DFT results

[transition-state theory on rev-vdW-DF2//r2SCAN+rVV10] a-Si3N4 with 4.3 NH2/nm² and 4.3 NH/nm², reaction C5HF6O2* + H2 → Hhfac + H* at a full inhibitor layer of hexafluoroacetylacetone (enol) (bound by Hhfac + NH2* → C5HO2F6* + NH3; 1.7 per nm²), at a gas pressure of 10 Pa, in a 1.16 nm² simulation cell (remark: r2SCAN+rVV10 missed its lab check on layers' densities and losses; its edge-sharing tetrahedra may be unusually reactive; one patch of a glass that a learned potential made; the slab has a lower form): Arrhenius activation energy for reaction from the adsorbed state (250 °C) = 1.93 eV, common logarithm of the forward reaction rate coefficient (per second, from the adsorbed state) at 250 °C = -9.7, log10 of the rate constant of the reverse reaction in s⁻¹ at 250 °C = -0.5, EA (Arrhenius) for volatile product desorption at 250 °C = 0.47 eV, log10(k_des/s⁻¹) of the gaseous product at 250 °C = 13.0, log10 of the reactive sticking coefficient at 250 °C = -22.0
[transition-state theory on rev-vdW-DF2//r2SCAN+rVV10] amorphous SiO2 with 4.1 OH per nm², reaction [C7H18NO2Si]* + Ru(tmm)(CO)3 → [C7H18NO2Si]Ru(tmm)(CO)2* + CO (Ru(tmm)(CO)3 = tricarbonyl(trimethylenemethane)ruthenium) at a full inhibitor layer of (3-aminopropyl)triethoxysilane (bound by APTES + H* → SiC7H18NO2* + C2H6O; 1.4 per nm²), 1.45 nm² cell, gas at 10 Pa (remark: not checked against measurements; an unconfirmed saddle; one patch of a glass that a learned potential made; other bonds change too; the slab has a lower form; with estimated vibrations): Arrhenius activation energy for reaction from the adsorbed state (250 °C) = 1.50 eV, common logarithm of the forward reaction rate coefficient (per second, from the adsorbed state) at 250 °C = -2.5, log10 of the rate constant of the reverse reaction in s⁻¹ at 250 °C = 5.7, log10 of the reactive sticking coefficient at 250 °C = -16.0
[transition-state theory on ωB97M-V//r2SCAN+rVV10] amorphous Al2O3 with 7.2 OH/nm², reaction OH* + HCOOH → O2CH* + H2O, at a gas pressure of 10 Pa, in a 1.11 nm² simulation cell (remark: r2SCAN+rVV10 missed its lab check on sticking probabilities; includes a surface proton's move; one patch of a glass that a learned potential made; the slab has a lower form; with estimated vibrations): Arrhenius activation energy for reaction from the adsorbed state (250 °C) = 0.16 eV, common logarithm of the forward reaction rate coefficient (per second, from the adsorbed state) at 250 °C = 11.6
[transition-state theory on optB88-vdW//r2SCAN+rVV10] bare Ru(0001) surface, reaction Ru(EtCp)(NC4H4) → Ru(EtCp)* + NC4H4* (Ru(EtCp)(NC4H4) = (ethylcyclopentadienyl)(pyrrolyl)ruthenium) at a full inhibitor layer of aniline (bound by aniline → C6H6N* + ½ H2; 1.9 per nm²), less one molecule per cell,, at a gas pressure of 10 Pa, in a 1.57 nm² simulation cell (remark: not checked against measurements; with estimated vibrations): Arrhenius activation energy for reaction from the adsorbed state (250 °C) = 0.77 eV, common logarithm of the forward reaction rate coefficient (per second, from the adsorbed state) at 250 °C = 5.7, log10 of the rate constant of the reverse reaction in s⁻¹ at 250 °C = 10.9, lg(rf / s⁻¹) per site, reverse reaction excluded, T = 250 °C = 4.1